Q: What does Boltzmann equation in PET-MAD, on a structure that the potential relaxed and DFT didn't give for LiIrMo₃O₈ (space group P6₃mc, #186) (temperature: 300)?
A: The mean lattice thermal conductivity at 300 K by the Boltzmann equation in a learned potential is 18.28 W/(m K), the lattice thermal conductivity in its best direction at 300 K by the Boltzmann equation in a learned potential is 20.24 W/(m K), the lattice thermal conductivity in its worst direction at 300 K by the Boltzmann equation in a learned potential is 14.38 W/(m K), the ratio of the best direction's lattice thermal conductivity to the worst's at 300 K by the Boltzmann equation in a learned potential is 1.41, the mean lattice thermal conductivity with one isotope of each element at 300 K by the Boltzmann equation in a learned potential is 18.89 W/(m K) and the mean width of the phonons, as a share of their frequency, at 300 K by the Boltzmann equation in a learned potential is 0.57 %.

Q: What does Boltzmann equation in PET-MAD, on a structure that the potential relaxed and DFT didn't give for LiCuF4 (space group C2/m) (temperature: 300)?
A: The mean lattice thermal conductivity at 300 K by the Boltzmann equation in a learned potential is 3.31 W/(m K), the lattice thermal conductivity in its best direction at 300 K by the Boltzmann equation in a learned potential is 3.97 W/(m K), the lattice thermal conductivity in its worst direction at 300 K by the Boltzmann equation in a learned potential is 2.36 W/(m K), the ratio of the best direction's lattice thermal conductivity to the worst's at 300 K by the Boltzmann equation in a learned potential is 1.69, the mean lattice thermal conductivity with one isotope of each element at 300 K by the Boltzmann equation in a learned potential is 3.33 W/(m K) and the mean width of the phonons, as a share of their frequency, at 300 K by the Boltzmann equation in a learned potential is 4.61 %.

Q: What does Boltzmann equation in PET-MAD, on a structure that the potential relaxed and DFT didn't give for Ba₃GaN₃ (space group Pnma, #62) (temperature: 300)?
A: The mean lattice thermal conductivity at 300 K by the Boltzmann equation in a learned potential is 1.40 W/(m K), the lattice thermal conductivity in its best direction at 300 K by the Boltzmann equation in a learned potential is 1.83 W/(m K), the lattice thermal conductivity in its worst direction at 300 K by the Boltzmann equation in a learned potential is 1.14 W/(m K), the ratio of the best direction's lattice thermal conductivity to the worst's at 300 K by the Boltzmann equation in a learned potential is 1.61, the mean lattice thermal conductivity with one isotope of each element at 300 K by the Boltzmann equation in a learned potential is 1.40 W/(m K) and the mean width of the phonons, as a share of their frequency, at 300 K by the Boltzmann equation in a learned potential is 4.48 %.

Q: What does Boltzmann equation in PET-OMat, on a structure that the potential relaxed and DFT didn't give for CuFe₄Au₃O₈ (space group R3̄m, #166) (temperature: 300, grain: 50)?
A: The mean lattice thermal conductivity at 300 K by the Boltzmann equation in a learned potential is 13.95 W/(m K), the lattice thermal conductivity in its best direction at 300 K by the Boltzmann equation in a learned potential is 22.72 W/(m K), the lattice thermal conductivity in its worst direction at 300 K by the Boltzmann equation in a learned potential is 9.56 W/(m K), the ratio of the best direction's lattice thermal conductivity to the worst's at 300 K by the Boltzmann equation in a learned potential is 2.38, the mean lattice thermal conductivity with one isotope of each element at 300 K by the Boltzmann equation in a learned potential is 14.02 W/(m K) and the mean width of the phonons, as a share of their frequency, at 300 K by the Boltzmann equation in a learned potential is 1.87 %.

Q: What does Boltzmann equation in PET-MAD, on a structure that the potential relaxed and DFT didn't give for MgHf₃TiTaCo₅Sb₆ (space group P3m1, #156) (temperature: 300)?
A: The mean lattice thermal conductivity at 300 K by the Boltzmann equation in a learned potential is 4.87 W/(m K), the lattice thermal conductivity in its best direction at 300 K by the Boltzmann equation in a learned potential is 6.39 W/(m K), the lattice thermal conductivity in its worst direction at 300 K by the Boltzmann equation in a learned potential is 1.83 W/(m K), the ratio of the best direction's lattice thermal conductivity to the worst's at 300 K by the Boltzmann equation in a learned potential is 3.49, the mean lattice thermal conductivity with one isotope of each element at 300 K by the Boltzmann equation in a learned potential is 4.89 W/(m K) and the mean width of the phonons, as a share of their frequency, at 300 K by the Boltzmann equation in a learned potential is 0.83 %.

Task: estimate the Boltzmann equation in PET-MAD, on a structure that the potential relaxed and DFT didn't result for KYTe₂ (space group R3̄m, #166) (temperature: 300, grain: 50).
Answer: mean lattice thermal conductivity at 300 K by the Boltzmann equation in a learned potential 3.14 W/(m K), lattice thermal conductivity in its best direction at 300 K by the Boltzmann equation in a learned potential 3.66 W/(m K), lattice thermal conductivity in its worst direction at 300 K by the Boltzmann equation in a learned potential 2.08 W/(m K), ratio of the best direction's lattice thermal conductivity to the worst's at 300 K by the Boltzmann equation in a learned potential 1.76, mean lattice thermal conductivity with one isotope of each element at 300 K by the Boltzmann equation in a learned potential 3.19 W/(m K) and mean width of the phonons, as a share of their frequency, at 300 K by the Boltzmann equation in a learned potential 1.50 %

Q: What does Boltzmann equation in PET-MAD, on a structure that the potential relaxed and DFT didn't give for ordered LiZr₀.₂₅Ti₀.₇₅PdIn (space group P4̄3m, #215) (temperature: 300)?
A: The mean lattice thermal conductivity at 300 K by the Boltzmann equation in a learned potential is 3.40 W/(m K), the lattice thermal conductivity in its best direction at 300 K by the Boltzmann equation in a learned potential is 3.40 W/(m K), the lattice thermal conductivity in its worst direction at 300 K by the Boltzmann equation in a learned potential is 3.40 W/(m K), the ratio of the best direction's lattice thermal conductivity to the worst's at 300 K by the Boltzmann equation in a learned potential is 1.00, the mean lattice thermal conductivity with one isotope of each element at 300 K by the Boltzmann equation in a learned potential is 3.45 W/(m K) and the mean width of the phonons, as a share of their frequency, at 300 K by the Boltzmann equation in a learned potential is 1.41 %.

Q: What does Boltzmann equation in PET-MAD, on a structure that the potential relaxed and DFT didn't give for GaGeTe (space group R3̄m, #166) (temperature: 300, grain: 50)?
A: The mean lattice thermal conductivity at 300 K by the Boltzmann equation in a learned potential is 16.03 W/(m K), the lattice thermal conductivity in its best direction at 300 K by the Boltzmann equation in a learned potential is 22.80 W/(m K), the lattice thermal conductivity in its worst direction at 300 K by the Boltzmann equation in a learned potential is 2.49 W/(m K), the ratio of the best direction's lattice thermal conductivity to the worst's at 300 K by the Boltzmann equation in a learned potential is 9.14, the mean lattice thermal conductivity with one isotope of each element at 300 K by the Boltzmann equation in a learned potential is 17.02 W/(m K) and the mean width of the phonons, as a share of their frequency, at 300 K by the Boltzmann equation in a learned potential is 0.55 %.

Q: What does Boltzmann equation in PET-MAD, on a structure that the potential relaxed and DFT didn't give for Li₄BaYAgCdSb₄ (space group P3m1, #156) (temperature: 300)?
A: The mean lattice thermal conductivity at 300 K by the Boltzmann equation in a learned potential is 0.98 W/(m K), the lattice thermal conductivity in its best direction at 300 K by the Boltzmann equation in a learned potential is 1.09 W/(m K), the lattice thermal conductivity in its worst direction at 300 K by the Boltzmann equation in a learned potential is 0.75 W/(m K), the ratio of the best direction's lattice thermal conductivity to the worst's at 300 K by the Boltzmann equation in a learned potential is 1.47, the mean lattice thermal conductivity with one isotope of each element at 300 K by the Boltzmann equation in a learned potential is 0.98 W/(m K) and the mean width of the phonons, as a share of their frequency, at 300 K by the Boltzmann equation in a learned potential is 6.83 %.

Q: What does Boltzmann equation in PET-MAD, on a structure that the potential relaxed and DFT didn't give for Na₇Au₉S₈ (space group C2, #5) (temperature: 300)?
A: The mean lattice thermal conductivity at 300 K by the Boltzmann equation in a learned potential is 0.60 W/(m K), the lattice thermal conductivity in its best direction at 300 K by the Boltzmann equation in a learned potential is 0.64 W/(m K), the lattice thermal conductivity in its worst direction at 300 K by the Boltzmann equation in a learned potential is 0.58 W/(m K), the ratio of the best direction's lattice thermal conductivity to the worst's at 300 K by the Boltzmann equation in a learned potential is 1.10, the mean lattice thermal conductivity with one isotope of each element at 300 K by the Boltzmann equation in a learned potential is 0.60 W/(m K) and the mean width of the phonons, as a share of their frequency, at 300 K by the Boltzmann equation in a learned potential is 5.30 %.

Task: estimate the Boltzmann equation in PET-MAD, on a structure that the potential relaxed and DFT didn't result for LiZnGaSi₃AsSe (space group R3̄m, #166) (temperature: 300).
Answer: mean lattice thermal conductivity at 300 K by the Boltzmann equation in a learned potential 7.83 W/(m K), lattice thermal conductivity in its best direction at 300 K by the Boltzmann equation in a learned potential 10.30 W/(m K), lattice thermal conductivity in its worst direction at 300 K by the Boltzmann equation in a learned potential 2.87 W/(m K), ratio of the best direction's lattice thermal conductivity to the worst's at 300 K by the Boltzmann equation in a learned potential 3.59, mean lattice thermal conductivity with one isotope of each element at 300 K by the Boltzmann equation in a learned potential 8.25 W/(m K) and mean width of the phonons, as a share of their frequency, at 300 K by the Boltzmann equation in a learned potential 1.45 %

Q: What does Boltzmann equation in PET-MAD, on a structure that the potential relaxed and DFT didn't give for NaHg₂InTe₄ (space group I4̄, #82) (temperature: 300)?
A: The mean lattice thermal conductivity at 300 K by the Boltzmann equation in a learned potential is 0.45 W/(m K), the lattice thermal conductivity in its best direction at 300 K by the Boltzmann equation in a learned potential is 0.47 W/(m K), the lattice thermal conductivity in its worst direction at 300 K by the Boltzmann equation in a learned potential is 0.42 W/(m K), the ratio of the best direction's lattice thermal conductivity to the worst's at 300 K by the Boltzmann equation in a learned potential is 1.13, the mean lattice thermal conductivity with one isotope of each element at 300 K by the Boltzmann equation in a learned potential is 0.45 W/(m K) and the mean width of the phonons, as a share of their frequency, at 300 K by the Boltzmann equation in a learned potential is 6.38 %.

Task: estimate the Boltzmann equation in PET-MAD, on a structure that the potential relaxed and DFT didn't result for BaFe₃NiAs₁₂ (space group R3̄, #148) (temperature: 300, grain: 50).
Answer: mean lattice thermal conductivity at 300 K by the Boltzmann equation in a learned potential 10.84 W/(m K), lattice thermal conductivity in its best direction at 300 K by the Boltzmann equation in a learned potential 11.31 W/(m K), lattice thermal conductivity in its worst direction at 300 K by the Boltzmann equation in a learned potential 10.61 W/(m K), ratio of the best direction's lattice thermal conductivity to the worst's at 300 K by the Boltzmann equation in a learned potential 1.07, mean lattice thermal conductivity with one isotope of each element at 300 K by the Boltzmann equation in a learned potential 10.89 W/(m K) and mean width of the phonons, as a share of their frequency, at 300 K by the Boltzmann equation in a learned potential 0.43 %

Q: What does Boltzmann equation in PET-MAD, on a structure that the potential relaxed and DFT didn't give for ZnGeTeO₆ (space group P4₂nm, #102) (temperature: 300)?
A: The mean lattice thermal conductivity at 300 K by the Boltzmann equation in a learned potential is 15.78 W/(m K), the lattice thermal conductivity in its best direction at 300 K by the Boltzmann equation in a learned potential is 17.32 W/(m K), the lattice thermal conductivity in its worst direction at 300 K by the Boltzmann equation in a learned potential is 15.01 W/(m K), the ratio of the best direction's lattice thermal conductivity to the worst's at 300 K by the Boltzmann equation in a learned potential is 1.15, the mean lattice thermal conductivity with one isotope of each element at 300 K by the Boltzmann equation in a learned potential is 16.21 W/(m K) and the mean width of the phonons, as a share of their frequency, at 300 K by the Boltzmann equation in a learned potential is 1.21 %.

Experiment gives ZrO2 (phase not stated) a thermal conductivity of 2.09 W/(m K) (ceramic, 293 K, 3-10% porosity).
Task: estimate the Boltzmann equation in PET-MAD, on a structure that the potential relaxed and DFT didn't result for ZrO₂ (space group P4₂/mnm, #136) (temperature: 300).
Answer: mean lattice thermal conductivity at 300 K by the Boltzmann equation in a learned potential 17.31 W/(m K), lattice thermal conductivity in its best direction at 300 K by the Boltzmann equation in a learned potential 21.39 W/(m K), lattice thermal conductivity in its worst direction at 300 K by the Boltzmann equation in a learned potential 15.27 W/(m K), ratio of the best direction's lattice thermal conductivity to the worst's at 300 K by the Boltzmann equation in a learned potential 1.40, mean lattice thermal conductivity with one isotope of each element at 300 K by the Boltzmann equation in a learned potential 17.57 W/(m K) and mean width of the phonons, as a share of their frequency, at 300 K by the Boltzmann equation in a learned potential 2.15 %

Task: estimate the Boltzmann equation in PET-MAD, on a structure that the potential relaxed and DFT didn't result for Ag₂GeO₃ (space group P2₁2₁2₁, #19) (temperature: 300).
Answer: mean lattice thermal conductivity at 300 K by the Boltzmann equation in a learned potential 1.35 W/(m K), lattice thermal conductivity in its best direction at 300 K by the Boltzmann equation in a learned potential 1.55 W/(m K), lattice thermal conductivity in its worst direction at 300 K by the Boltzmann equation in a learned potential 1.18 W/(m K), ratio of the best direction's lattice thermal conductivity to the worst's at 300 K by the Boltzmann equation in a learned potential 1.31, mean lattice thermal conductivity with one isotope of each element at 300 K by the Boltzmann equation in a learned potential 1.35 W/(m K) and mean width of the phonons, as a share of their frequency, at 300 K by the Boltzmann equation in a learned potential 4.41 %

Task: estimate the Boltzmann equation in PET-MAD, on a structure that the potential relaxed and DFT didn't result for LiCuO₂ (space group C2/m, #12) (temperature: 300).
Answer: mean lattice thermal conductivity at 300 K by the Boltzmann equation in a learned potential 13.43 W/(m K), lattice thermal conductivity in its best direction at 300 K by the Boltzmann equation in a learned potential 29.84 W/(m K), lattice thermal conductivity in its worst direction at 300 K by the Boltzmann equation in a learned potential 4.25 W/(m K), ratio of the best direction's lattice thermal conductivity to the worst's at 300 K by the Boltzmann equation in a learned potential 7.01, mean lattice thermal conductivity with one isotope of each element at 300 K by the Boltzmann equation in a learned potential 13.55 W/(m K) and mean width of the phonons, as a share of their frequency, at 300 K by the Boltzmann equation in a learned potential 4.21 %

Q: What does Boltzmann equation in PET-MAD, on a structure that the potential relaxed and DFT didn't give for Cu₂ZnTiSe₄ (space group I4̄, #82) (temperature: 300)?
A: The mean lattice thermal conductivity at 300 K by the Boltzmann equation in a learned potential is 3.56 W/(m K), the lattice thermal conductivity in its best direction at 300 K by the Boltzmann equation in a learned potential is 3.60 W/(m K), the lattice thermal conductivity in its worst direction at 300 K by the Boltzmann equation in a learned potential is 3.54 W/(m K), the ratio of the best direction's lattice thermal conductivity to the worst's at 300 K by the Boltzmann equation in a learned potential is 1.02, the mean lattice thermal conductivity with one isotope of each element at 300 K by the Boltzmann equation in a learned potential is 3.59 W/(m K) and the mean width of the phonons, as a share of their frequency, at 300 K by the Boltzmann equation in a learned potential is 3.14 %.

Task: estimate the Boltzmann equation in PET-MAD, on a structure that the potential relaxed and DFT didn't result for Ag₂AuTaTe₄ (space group P4̄2m, #111) (temperature: 300).
Answer: mean lattice thermal conductivity at 300 K by the Boltzmann equation in a learned potential 1.16 W/(m K), lattice thermal conductivity in its best direction at 300 K by the Boltzmann equation in a learned potential 1.41 W/(m K), lattice thermal conductivity in its worst direction at 300 K by the Boltzmann equation in a learned potential 1.03 W/(m K), ratio of the best direction's lattice thermal conductivity to the worst's at 300 K by the Boltzmann equation in a learned potential 1.37, mean lattice thermal conductivity with one isotope of each element at 300 K by the Boltzmann equation in a learned potential 1.16 W/(m K) and mean width of the phonons, as a share of their frequency, at 300 K by the Boltzmann equation in a learned potential 3.55 %

Q: What does Boltzmann equation in PET-MAD, on a structure that the potential relaxed and DFT didn't give for ScBO₃ (space group R3̄c, #167) (temperature: 300)?
A: The mean lattice thermal conductivity at 300 K by the Boltzmann equation in a learned potential is 16.38 W/(m K), the lattice thermal conductivity in its best direction at 300 K by the Boltzmann equation in a learned potential is 17.00 W/(m K), the lattice thermal conductivity in its worst direction at 300 K by the Boltzmann equation in a learned potential is 16.08 W/(m K), the ratio of the best direction's lattice thermal conductivity to the worst's at 300 K by the Boltzmann equation in a learned potential is 1.06, the mean lattice thermal conductivity with one isotope of each element at 300 K by the Boltzmann equation in a learned potential is 16.53 W/(m K) and the mean width of the phonons, as a share of their frequency, at 300 K by the Boltzmann equation in a learned potential is 1.24 %.

Q: What does Boltzmann equation in PET-MAD, on a structure that the potential relaxed and DFT didn't give for BaMgPt₂O₆ (space group R3̄, #148) (temperature: 300)?
A: The mean lattice thermal conductivity at 300 K by the Boltzmann equation in a learned potential is 9.89 W/(m K), the lattice thermal conductivity in its best direction at 300 K by the Boltzmann equation in a learned potential is 12.67 W/(m K), the lattice thermal conductivity in its worst direction at 300 K by the Boltzmann equation in a learned potential is 4.33 W/(m K), the ratio of the best direction's lattice thermal conductivity to the worst's at 300 K by the Boltzmann equation in a learned potential is 2.93, the mean lattice thermal conductivity with one isotope of each element at 300 K by the Boltzmann equation in a learned potential is 10.02 W/(m K) and the mean width of the phonons, as a share of their frequency, at 300 K by the Boltzmann equation in a learned potential is 1.07 %.

Task: estimate the Boltzmann equation in PET-MAD, on a structure that the potential relaxed and DFT didn't result for La2MgSnO6 (space group P21/c) (temperature: 300).
Answer: mean lattice thermal conductivity at 300 K by the Boltzmann equation in a learned potential 4.15 W/(m K), lattice thermal conductivity in its best direction at 300 K by the Boltzmann equation in a learned potential 4.35 W/(m K), lattice thermal conductivity in its worst direction at 300 K by the Boltzmann equation in a learned potential 3.95 W/(m K), ratio of the best direction's lattice thermal conductivity to the worst's at 300 K by the Boltzmann equation in a learned potential 1.10, mean lattice thermal conductivity with one isotope of each element at 300 K by the Boltzmann equation in a learned potential 4.16 W/(m K) and mean width of the phonons, as a share of their frequency, at 300 K by the Boltzmann equation in a learned potential 2.54 %

Task: estimate the Boltzmann equation in PET-MAD, on a structure that the potential relaxed and DFT didn't result for PtSe₂ (space group P3̄m1, #164) (temperature: 300).
Answer: mean lattice thermal conductivity at 300 K by the Boltzmann equation in a learned potential 35.63 W/(m K), lattice thermal conductivity in its best direction at 300 K by the Boltzmann equation in a learned potential 52.17 W/(m K), lattice thermal conductivity in its worst direction at 300 K by the Boltzmann equation in a learned potential 2.56 W/(m K), ratio of the best direction's lattice thermal conductivity to the worst's at 300 K by the Boltzmann equation in a learned potential 20.36, mean lattice thermal conductivity with one isotope of each element at 300 K by the Boltzmann equation in a learned potential 37.23 W/(m K) and mean width of the phonons, as a share of their frequency, at 300 K by the Boltzmann equation in a learned potential 0.35 %

Task: estimate the Boltzmann equation in PET-MAD, on a structure that the potential relaxed and DFT didn't result for NaCaI₃ (space group R3c, #161) (temperature: 300).
Answer: mean lattice thermal conductivity at 300 K by the Boltzmann equation in a learned potential 0.83 W/(m K), lattice thermal conductivity in its best direction at 300 K by the Boltzmann equation in a learned potential 1.00 W/(m K), lattice thermal conductivity in its worst direction at 300 K by the Boltzmann equation in a learned potential 0.75 W/(m K), ratio of the best direction's lattice thermal conductivity to the worst's at 300 K by the Boltzmann equation in a learned potential 1.33, mean lattice thermal conductivity with one isotope of each element at 300 K by the Boltzmann equation in a learned potential 0.83 W/(m K) and mean width of the phonons, as a share of their frequency, at 300 K by the Boltzmann equation in a learned potential 6.30 %

Task: estimate the Boltzmann equation in PET-OMat, on a structure that the potential relaxed and DFT didn't result for Fe₂TeO₆ (space group P4₂/mnm, #136) (temperature: 300).
Answer: mean lattice thermal conductivity at 300 K by the Boltzmann equation in a learned potential 16.48 W/(m K), lattice thermal conductivity in its best direction at 300 K by the Boltzmann equation in a learned potential 20.39 W/(m K), lattice thermal conductivity in its worst direction at 300 K by the Boltzmann equation in a learned potential 14.53 W/(m K), ratio of the best direction's lattice thermal conductivity to the worst's at 300 K by the Boltzmann equation in a learned potential 1.40, mean lattice thermal conductivity with one isotope of each element at 300 K by the Boltzmann equation in a learned potential 16.69 W/(m K) and mean width of the phonons, as a share of their frequency, at 300 K by the Boltzmann equation in a learned potential 1.28 %

Q: What does Boltzmann equation in PET-MAD, on a structure that the potential relaxed and DFT didn't give for GaO (space group P42/m) (temperature: 300)?
A: The mean lattice thermal conductivity at 300 K by the Boltzmann equation in a learned potential is 20.86 W/(m K), the lattice thermal conductivity in its best direction at 300 K by the Boltzmann equation in a learned potential is 36.48 W/(m K), the lattice thermal conductivity in its worst direction at 300 K by the Boltzmann equation in a learned potential is 13.05 W/(m K), the ratio of the best direction's lattice thermal conductivity to the worst's at 300 K by the Boltzmann equation in a learned potential is 2.79, the mean lattice thermal conductivity with one isotope of each element at 300 K by the Boltzmann equation in a learned potential is 21.28 W/(m K) and the mean width of the phonons, as a share of their frequency, at 300 K by the Boltzmann equation in a learned potential is 0.80 %.

Task: estimate the Boltzmann equation in PET-MAD, on a structure that the potential relaxed and DFT didn't result for LaCuO₃ (space group Pnma, #62) (temperature: 300).
Answer: mean lattice thermal conductivity at 300 K by the Boltzmann equation in a learned potential 6.92 W/(m K), lattice thermal conductivity in its best direction at 300 K by the Boltzmann equation in a learned potential 10.90 W/(m K), lattice thermal conductivity in its worst direction at 300 K by the Boltzmann equation in a learned potential 4.28 W/(m K), ratio of the best direction's lattice thermal conductivity to the worst's at 300 K by the Boltzmann equation in a learned potential 2.55, mean lattice thermal conductivity with one isotope of each element at 300 K by the Boltzmann equation in a learned potential 6.94 W/(m K) and mean width of the phonons, as a share of their frequency, at 300 K by the Boltzmann equation in a learned potential 1.72 %

Task: estimate the Boltzmann equation in PET-OMat, on a structure that the potential relaxed and DFT didn't result for KDyF₄ (space group Pnma, #62) (temperature: 300).
Answer: mean lattice thermal conductivity at 300 K by the Boltzmann equation in a learned potential 2.12 W/(m K), lattice thermal conductivity in its best direction at 300 K by the Boltzmann equation in a learned potential 2.98 W/(m K), lattice thermal conductivity in its worst direction at 300 K by the Boltzmann equation in a learned potential 1.37 W/(m K), ratio of the best direction's lattice thermal conductivity to the worst's at 300 K by the Boltzmann equation in a learned potential 2.17, mean lattice thermal conductivity with one isotope of each element at 300 K by the Boltzmann equation in a learned potential 2.12 W/(m K) and mean width of the phonons, as a share of their frequency, at 300 K by the Boltzmann equation in a learned potential 4.50 %

Q: What does Boltzmann equation in PET-OMat, on a structure that the potential relaxed and DFT didn't give for Cu₆HfO₈ (space group Fm3̄m, #225) (temperature: 300, grain: 50)?
A: The mean lattice thermal conductivity at 300 K by the Boltzmann equation in a learned potential is 8.41 W/(m K), the lattice thermal conductivity in its best direction at 300 K by the Boltzmann equation in a learned potential is 8.41 W/(m K), the lattice thermal conductivity in its worst direction at 300 K by the Boltzmann equation in a learned potential is 8.41 W/(m K), the ratio of the best direction's lattice thermal conductivity to the worst's at 300 K by the Boltzmann equation in a learned potential is 1.00, the mean lattice thermal conductivity with one isotope of each element at 300 K by the Boltzmann equation in a learned potential is 8.48 W/(m K) and the mean width of the phonons, as a share of their frequency, at 300 K by the Boltzmann equation in a learned potential is 2.33 %.

In experiments on Sb2Te3 (R-3m), the thermal conductivity is 0.024 W/(cm K) (298 K, lattice part).
Task: estimate the Boltzmann equation in PET-MAD, on a structure that the potential relaxed and DFT didn't result for Sb₂Te₃ (space group Pnma, #62) (temperature: 300).
Answer: mean lattice thermal conductivity at 300 K by the Boltzmann equation in a learned potential 0.86 W/(m K), lattice thermal conductivity in its best direction at 300 K by the Boltzmann equation in a learned potential 1.62 W/(m K), lattice thermal conductivity in its worst direction at 300 K by the Boltzmann equation in a learned potential 0.29 W/(m K), ratio of the best direction's lattice thermal conductivity to the worst's at 300 K by the Boltzmann equation in a learned potential 5.49, mean lattice thermal conductivity with one isotope of each element at 300 K by the Boltzmann equation in a learned potential 0.87 W/(m K) and mean width of the phonons, as a share of their frequency, at 300 K by the Boltzmann equation in a learned potential 3.61 %

Task: estimate the Boltzmann equation in PET-MAD, on a structure that the potential relaxed and DFT didn't result for KNbO2 (space group P-6m2) (temperature: 300).
Answer: mean lattice thermal conductivity at 300 K by the Boltzmann equation in a learned potential 30.80 W/(m K), lattice thermal conductivity in its best direction at 300 K by the Boltzmann equation in a learned potential 39.99 W/(m K), lattice thermal conductivity in its worst direction at 300 K by the Boltzmann equation in a learned potential 12.43 W/(m K), ratio of the best direction's lattice thermal conductivity to the worst's at 300 K by the Boltzmann equation in a learned potential 3.22, mean lattice thermal conductivity with one isotope of each element at 300 K by the Boltzmann equation in a learned potential 31.60 W/(m K) and mean width of the phonons, as a share of their frequency, at 300 K by the Boltzmann equation in a learned potential 0.63 %

Q: What does Boltzmann equation in PET-OMat, on a structure that the potential relaxed and DFT didn't give for NiGeO₃ (space group P2₁/c, #14) (temperature: 300)?
A: The mean lattice thermal conductivity at 300 K by the Boltzmann equation in a learned potential is 6.48 W/(m K), the lattice thermal conductivity in its best direction at 300 K by the Boltzmann equation in a learned potential is 8.30 W/(m K), the lattice thermal conductivity in its worst direction at 300 K by the Boltzmann equation in a learned potential is 5.22 W/(m K), the ratio of the best direction's lattice thermal conductivity to the worst's at 300 K by the Boltzmann equation in a learned potential is 1.59, the mean lattice thermal conductivity with one isotope of each element at 300 K by the Boltzmann equation in a learned potential is 6.55 W/(m K) and the mean width of the phonons, as a share of their frequency, at 300 K by the Boltzmann equation in a learned potential is 1.63 %.